compound & case & method & remark & result \\
\hline
decomposition of adsorbed Ta(NH$_3$)F$_3$ to adsorbed Ta(NH$_3$)F$_2$ and adsorbed F on the nitrogen-terminated (10-11) face of ε-TaN & - & harmonic transition-state theory on optB88-vdW//rev-vdW-DF2 & the same calculation in rev-vdW-DF2 missed its lab check on barriers; the barrier may be too low, as DFT didn't follow the whole path & log10 of the rate constant of the forward reaction in s⁻¹ at 200 °C 11.7; log10 of the rate constant of the forward reaction in s⁻¹ at 300 °C 12.0; log10 of the rate constant of the forward reaction in s⁻¹ at 400 °C 12.3; log10(k$_{rev}$/s⁻¹) at 300 °C, per site at unit coverages 5.2 \\
surface step Si$_3$H$_8$* + I* ⟶ SiH$_3$SiH$_2$SiH$_2$* + HI* on Mo$_3$Si(110) terminated by Si & - & harmonic transition-state theory on rev-vdW-DF2 & this method missed its lab check on barriers & log10(k$_f$/s⁻¹) at 200 °C, per site at unit coverages 0.8; log10(k$_f$/s⁻¹) at 300 °C, per site at unit coverages 2.8; log10(k$_f$/s⁻¹) at 400 °C, per site at unit coverages 4.3 \\
elementary step *Si$_2$H$_6$ + *F → *SiH$_3$SiH$_2$ + *HF on the Si-terminated RhSi(011) surface (MnP structure, b < a < c) & - & harmonic transition-state theory on optB88-vdW//rev-vdW-DF2 & the same calculation in rev-vdW-DF2 missed its lab check on barriers; the barrier may be far too high, as the path may not begin at the reactant's lowest pose; probably too high; only an estimate, as no saddle converged & log10(k$_f$/s⁻¹) at 200 °C, per site at unit coverages 3.2; log10(k$_f$/s⁻¹) at 300 °C, per site at unit coverages 5.4; log10(k$_f$/s⁻¹) at 400 °C, per site at unit coverages 7.0 \\
conversion of NH$_3$* + F* into NH$_2$* + HF* on the Si-terminated IrSi(011) slab (bulk cell with b < a < c) & - & harmonic transition-state theory on optB88-vdW//rev-vdW-DF2 & the same calculation in rev-vdW-DF2 missed its lab check on barriers; no saddle was found on the path & log10(k$_f$/s⁻¹) at 200 °C, per site at unit coverages -2.5; log10(k$_f$/s⁻¹) at 300 °C, per site at unit coverages 0.1; log10(k$_f$/s⁻¹) at 400 °C, per site at unit coverages 2.0 \\
reaction BBB(a) → B2(a) + B(a) on PtSi(011), Si termination, b < a < c axis convention & - & harmonic transition-state theory on rev-vdW-DF2 & this method missed its lab check on barriers; the surface itself rearranges & log10 of the rate constant of the forward reaction in s⁻¹ at 200 °C 1.2; log10 of the rate constant of the forward reaction in s⁻¹ at 300 °C 3.3; log10 of the rate constant of the forward reaction in s⁻¹ at 400 °C 4.7 \\
CHOH* → HCO* + H* on Mo(110) & - & harmonic transition-state theory on optB88-vdW//rev-vdW-DF2 & the same calculation in rev-vdW-DF2 missed its lab check on barriers & log10 of the rate constant of the forward reaction in s⁻¹ at 200 °C 8.2; log10 of the rate constant of the forward reaction in s⁻¹ at 300 °C 9.1; log10 of the rate constant of the forward reaction in s⁻¹ at 400 °C 9.8; log10(k$_{rev}$/s⁻¹) at 300 °C, per site at unit coverages -4.8 \\
C$_2$H$_5$* → C$_2$H$_4$* + H* on Ir(111) & - & harmonic transition-state theory on RPBE//rev-vdW-DF2 & - & log10 of the rate constant of the forward reaction in s⁻¹ at 200 °C 7.4; log10 of the rate constant of the forward reaction in s⁻¹ at 300 °C 8.3; log10 of the rate constant of the forward reaction in s⁻¹ at 400 °C 8.9; log10(k$_{rev}$/s⁻¹) at 300 °C, per site at unit coverages 6.8 \\
W(CH$_3$)$_4$* dissociation to W(CH$_3$)$_3$* + CH$_3$* on Si-terminated WSi$_2$(112) (tetragonal phase) & - & harmonic transition-state theory on optB88-vdW//rev-vdW-DF2 & the same calculation in rev-vdW-DF2 missed its lab check on barriers; no saddle, as the path falls straight to the products & log10 of the rate constant of the forward reaction in s⁻¹ at 200 °C 12.4; log10 of the rate constant of the forward reaction in s⁻¹ at 300 °C 12.5; log10 of the rate constant of the forward reaction in s⁻¹ at 400 °C 12.5; log10(k$_{rev}$/s⁻¹) at 300 °C, per site at unit coverages 0.9 \\
the reaction CH3OH* → CH3* + OH* on Al-terminated RuAl(100) & - & harmonic transition-state theory on optB88-vdW//rev-vdW-DF2 & the same calculation in rev-vdW-DF2 missed its lab check on barriers; a structure isn't fully relaxed & log10 of the rate constant of the forward reaction in s⁻¹ at 200 °C 7.2; log10 of the rate constant of the forward reaction in s⁻¹ at 300 °C 8.5; log10 of the rate constant of the forward reaction in s⁻¹ at 400 °C 9.4; log10(k$_{rev}$/s⁻¹) at 300 °C, per site at unit coverages -8.5; log10 of the reaction probability per incident gas molecule at 300 °C -1.2 \\
Al(CH$_2$CHCH$_2$)I* → Al(CH$_2$CHCH$_2$)* + I* on Al/Ir-terminated IrAl(110) & - & harmonic transition-state theory on rev-vdW-DF2 & this method missed its lab check on barriers; DFT didn't follow the whole path & log10 of the rate constant of the forward reaction in s⁻¹ at 200 °C 7.3; log10 of the rate constant of the forward reaction in s⁻¹ at 300 °C 8.4; log10 of the rate constant of the forward reaction in s⁻¹ at 400 °C 9.3; log10(k$_{rev}$/s⁻¹) at 300 °C, per site at unit coverages 8.3 \\
*ScCl$_3$ + *AlI$_2$ → *AlClI$_2$ + *ScCl$_2$ on the mixed Al/Sc-terminated Al$_3$Sc(111) surface & - & harmonic transition-state theory on r2SCAN+rVV10//rev-vdW-DF2 & the same calculation in rev-vdW-DF2 missed its lab check on barriers; the barrier may be too low, as DFT didn't follow the whole path & log10(k$_f$/s⁻¹) at 200 °C, per site at unit coverages 6.0; log10(k$_f$/s⁻¹) at 300 °C, per site at unit coverages 7.4; log10(k$_f$/s⁻¹) at 400 °C, per site at unit coverages 8.3; log10(k$_{rev}$/s⁻¹) at 300 °C, per site at unit coverages 13.1 \\
NH$_3$* dissociation to NH$_2$* and H* on the Mo/N termination of β-Mo$_2$N(001) & - & harmonic transition-state theory on r2SCAN+rVV10//rev-vdW-DF2 & the same calculation in rev-vdW-DF2 missed its lab check on barriers; the program warned about an electronic state & log10 of the rate constant of the forward reaction in s⁻¹ at 200 °C 2.3; log10 of the rate constant of the forward reaction in s⁻¹ at 300 °C 4.1; log10 of the rate constant of the forward reaction in s⁻¹ at 400 °C 5.3 \\
splitting of surface-bound NO into adsorbed nitrogen and oxygen atoms on Ru(0001) & - & harmonic transition-state theory on RPBE//rev-vdW-DF2 & - & log10 of the rate constant of the forward reaction in s⁻¹ at 200 °C 1.6; log10 of the rate constant of the forward reaction in s⁻¹ at 300 °C 3.6; log10 of the rate constant of the forward reaction in s⁻¹ at 400 °C 4.9; log10(k$_{rev}$/s⁻¹) at 300 °C, per site at unit coverages -13.7 \\
CoH* dissociation to Co* and H* on the Si-terminated CoSi$_2$(111) surface & - & harmonic transition-state theory on RPBE//rev-vdW-DF2 & - & log10 of the rate constant of the forward reaction in s⁻¹ at 200 °C 11.5; log10 of the rate constant of the forward reaction in s⁻¹ at 300 °C 11.8; log10 of the rate constant of the forward reaction in s⁻¹ at 400 °C 12.0; log10(k$_{rev}$/s⁻¹) at 300 °C, per site at unit coverages 10.6 \\
the reaction TiF4* + Si* → TiF3* + SiF* on Si-terminated C54-TiSi2(111) precovered with 8.8 Si per nm² & 1.36 nm² cell & harmonic transition-state theory on rev-vdW-DF2 & this method missed its lab check on clean surfaces' barriers; the barrier may be too low, as DFT didn't follow the whole path; DFT didn't follow the whole path & log10(k$_f$/s⁻¹) at 200 °C, per site at unit coverages 9.3; log10(k$_f$/s⁻¹) at 300 °C, per site at unit coverages 9.8; log10(k$_f$/s⁻¹) at 400 °C, per site at unit coverages 10.2; log10(k$_{rev}$/s⁻¹) at 300 °C, per site at unit coverages 9.1 \\
elementary step C$_2$H$_2$* + O* → CHC* + OH* on Cu(111) & - & harmonic transition-state theory on r2SCAN+rVV10//rev-vdW-DF2 & the same calculation in rev-vdW-DF2 missed its lab check on barriers & log10(k$_f$/s⁻¹) at 200 °C, per site at unit coverages 1.7; log10(k$_f$/s⁻¹) at 300 °C, per site at unit coverages 3.8; log10(k$_f$/s⁻¹) at 400 °C, per site at unit coverages 5.3; log10(k$_{rev}$/s⁻¹) at 300 °C, per site at unit coverages 3.0 \\
the reaction SiH2F* → SiH2* + F* on Ni/Si-terminated NiSi(111) & - & harmonic transition-state theory on rev-vdW-DF2 & this method missed its lab check on barriers & log10 of the rate constant of the forward reaction in s⁻¹ at 200 °C 6.7; log10 of the rate constant of the forward reaction in s⁻¹ at 300 °C 7.7; log10 of the rate constant of the forward reaction in s⁻¹ at 400 °C 8.4; log10(k$_{rev}$/s⁻¹) at 300 °C, per site at unit coverages 3.8 \\
elementary step Ti(NH)F$_2$* → TiF$_2$* + NH* on TiN(100) with mixed N/Ti termination & - & harmonic transition-state theory on optB88-vdW//rev-vdW-DF2 & the same calculation in rev-vdW-DF2 missed its lab check on barriers; the barrier may be too low, as DFT didn't follow the whole path & log10 of the rate constant of the forward reaction in s⁻¹ at 200 °C -13.4; log10 of the rate constant of the forward reaction in s⁻¹ at 300 °C -9.0; log10 of the rate constant of the forward reaction in s⁻¹ at 400 °C -5.8; log10(k$_{rev}$/s⁻¹) at 300 °C, per site at unit coverages 5.7 \\
the reaction Ta((CH3)3CN)* → Ta(CH3C(CH2)(CH3)N)* + H* on Al-terminated Al3Ta(110) & - & harmonic transition-state theory on r2SCAN+rVV10//rev-vdW-DF2 & the same calculation in rev-vdW-DF2 missed its lab check on barriers; the barrier may be too low, as DFT didn't follow the whole path & log10 of the rate constant of the forward reaction in s⁻¹ at 200 °C 4.3; log10 of the rate constant of the forward reaction in s⁻¹ at 300 °C 5.7; log10 of the rate constant of the forward reaction in s⁻¹ at 400 °C 6.7; log10(k$_{rev}$/s⁻¹) at 300 °C, per site at unit coverages 11.2 \\
CH$_3$O* → CH$_3$* + O* on W(110) & - & harmonic transition-state theory on optB88-vdW//rev-vdW-DF2 & the same calculation in rev-vdW-DF2 missed its lab check on barriers & log10 of the rate constant of the forward reaction in s⁻¹ at 200 °C 2.8; log10 of the rate constant of the forward reaction in s⁻¹ at 300 °C 4.8; log10 of the rate constant of the forward reaction in s⁻¹ at 400 °C 6.1; log10(k$_{rev}$/s⁻¹) at 300 °C, per site at unit coverages -9.4 \\
NHCH$_2$CH$_2$N* → NCH$_2$CH$_2$N* + H* on Al/Ni-terminated NiAl(110) & - & harmonic transition-state theory on r2SCAN+rVV10//rev-vdW-DF2 & the same calculation in rev-vdW-DF2 missed its lab check on barriers & log10 of the rate constant of the forward reaction in s⁻¹ at 200 °C 4.0; log10 of the rate constant of the forward reaction in s⁻¹ at 300 °C 5.6; log10 of the rate constant of the forward reaction in s⁻¹ at 400 °C 6.8; log10(k$_{rev}$/s⁻¹) at 300 °C, per site at unit coverages 3.4 \\
surface reaction CH$_3$* → CH$_2$* + H* on the Ni-terminated δ-Ni$_2$Si(100) surface (axes b < a < c) & - & harmonic transition-state theory on optB88-vdW//rev-vdW-DF2 & the same calculation in rev-vdW-DF2 missed its lab check on barriers; the saddle has no imaginary mode on a rigid slab & log10 of the rate constant of the forward reaction in s⁻¹ at 200 °C 6.4; log10 of the rate constant of the forward reaction in s⁻¹ at 300 °C 7.6; log10 of the rate constant of the forward reaction in s⁻¹ at 400 °C 8.5; log10(k$_{rev}$/s⁻¹) at 300 °C, per site at unit coverages 10.9 \\
C$_2$H$_5$_ads → CH$_3$CH_ads + H_ads on aluminum-terminated Al$_3$Ti(110) & - & harmonic transition-state theory on optB88-vdW//rev-vdW-DF2 & the same calculation in rev-vdW-DF2 missed its lab check on barriers & log10 of the rate constant of the forward reaction in s⁻¹ at 200 °C 1.9; log10 of the rate constant of the forward reaction in s⁻¹ at 300 °C 3.7; log10 of the rate constant of the forward reaction in s⁻¹ at 400 °C 5.0; log10(k$_{rev}$/s⁻¹) at 300 °C, per site at unit coverages 5.6 \\
reaction Rh(Me-amd)(CO)2* → Rh(Me-amd)(CO)* + CO* on Al/Rh-terminated RhAl(110) & Me-amd: N,N'-dimethylacetamidinate & harmonic transition-state theory on rev-vdW-DF2 & this method missed its lab check on barriers & log10 of the rate constant of the forward reaction in s⁻¹ at 200 °C 8.4; log10 of the rate constant of the forward reaction in s⁻¹ at 300 °C 9.3; log10 of the rate constant of the forward reaction in s⁻¹ at 400 °C 10.0; log10(k$_{rev}$/s⁻¹) at 300 °C, per site at unit coverages 2.8; log10 of the reaction probability per incident gas molecule at 300 °C 0.0 \\